## bare amorphous InGaZnO4, surface Zn atom (bonded to 3 O, and to O of the adsorbate; 1.5 Å below the adsorbate-free surface's top heavy atom) beside intact adsorbed CO2, coverage 0.86 per nm²
r2SCAN on r2SCAN+rVV10 geometries results
remark: one small patch, and a learned potential made the glass; a bond of the surface opens
Bader charge of Zn (ground state): 1.35 e
Bader charge of Zn (with the core hole, counting its charge): 1.94 e

## ZnO, Na–Al complex ($\mathrm{Na_{Zn}}$–$\mathrm{Al_{Zn}}$), in the q = 0 charge state
r2SCAN meta-GGA results
Bader charge of Zn (one atom 3.6 Å from the defect's centre): 1.27 e
Bader charge of Zn (mean over 2 atoms 4.2 Å from the defect's centre): 1.27 e
Bader charge of Zn (mean over 3 atoms 4.3 Å from the defect's centre): 1.27 e